Computed values

r2SCAN meta-GGA gives an O atom (bonded to 3 In and 1 Ga; 2.75 Å from the defect) at an O vacancy (charge +2; the missing O was bonded to 4 In; nearest metals In at 2.3 Å, In at 2.4 Å, In at 2.5 Å, In at 2.8 Å and In at 3.0 Å) in amorphous In-Ga oxide (In:Ga = 2:1) (remark: not checked against measurements; a learned potential made the glass; without the cell's charged background, about 0.2 eV higher per unit of positive charge; with the core hole its sign may differ) an O 1s XPS binding energy shift (initial-state approximation) referenced to the mean of all O sites in the defect-free film of 0.57 eV and an initial-state O 1s core-level binding energy shift relative to the same atom in the defect-free structure of 0.14 eV.